Computed values

Task: estimate the LDA result for the (001) GeSiO4 surface (P21) (film 7.0 angstroms in thickness) (remark: doubtful: it includes the strain energy of another functional's geometry).
Answer: γ_surf 1.76 J m-2

Q: What does r2SCAN give for the (11-20) MgBe2As2 surface (P-3m1) (film 7.5 angstroms in thickness)?
A: The γ_surf is 0.76 J m-2.

Task: estimate the PBEsol result for the (110) surface of TiTaGe2Si2 (F222) (8.5 Å film).
Answer: γ_surf 2.34 J m-2

Q: What does optB86b-vdW give for the (11-20) surface of MoP (P-6m2) (8.1 Å film) (remark: doubtful: it includes the strain energy of another functional's geometry)?
A: The γ_surf is 2.78 J m-2.

Q: What does PBE give for the (11-20) CdZnS2 surface (R3m) (film 8.0 angstroms in thickness)?
A: The γ_surf is 0.31 J m-2.

Task: estimate the PBEsol result for the (100) perovskite barium zirconium trisulfide surface (film 14.2 angstroms in thickness).
Answer: γ_surf 0.58 J m-2

Task: estimate the PBEsol result for the (11-20) Zr2CN surface (R-3m) (film 6.5 angstroms in thickness).
Answer: γ_surf 3.23 J m-2

Q: What does r2SCAN give for the (100) surface of RuPt (Pmn21) (8.2 Å film)?
A: The γ_surf is 2.63 J m-2.

Q: What does PBE give for the (010) GeSc2SeTe3 surface (Imm2) (film 8.7 angstroms in thickness) (remark: doubtful: it includes the strain energy of another functional's geometry)?
A: The γ_surf is 0.27 J m-2.

Q: What does PBE give for the (110) Heusler MnRh2Ge surface (film 8.5 angstroms in thickness) (remark: doubtful: it includes the strain energy of another functional's geometry)?
A: The γ_surf is 1.30 J m-2.

Task: estimate the revPBE+D3(BJ) result for the (100) Li2Au5 surface (C2/m) (film 14.0 angstroms in thickness) (remark: doubtful: it includes the strain energy of another functional's geometry).
Answer: γ_surf 1.56 J m-2

Task: estimate the PET-OMat-S (machine-learned potential) result for the (100) HfTaSi4 surface (Pmma) (film 7.2 angstroms in thickness).
Answer: γ_surf 1.46 J m-2